First-principles data

Ta(NtBu)(NEt2)3 adsorbed on a free sheet of graphene, coverage 0.68 per nm², intact / RPBE-D3//r2SCAN+rVV10 (remark: not checked against measurements) / energy of adsorption, negative when adsorption is favorable -0.96 eV
InGaZnO$_{4}$ with an amorphous structure, O atom (bonded to 1 Ga and 3 Zn; 3.96 Å from the defect) at an O vacancy holding one H (charge -1; as H on metal; the missing O was bonded to 3 In and 1 Ga; nearest metals In at 1.6 Å, In at 1.8 Å, In at 2.2 Å, Zn at 3.5 Å and Ga at 3.6 Å) / r2SCAN (remark: not checked against measurements; a learned potential made the glass; metals trap two of the electrons, and in HSE06 such forms are almost never as stable as charge +1; without the cell's charged background, about 0.2 eV higher per unit of positive charge; with the core hole its sign may differ) / initial-state O 1s core-level binding energy shift relative to the O average in the defect-free film 0.01 eV / initial-state ΔBE(O 1s) vs. the same atom without the defect -0.07 eV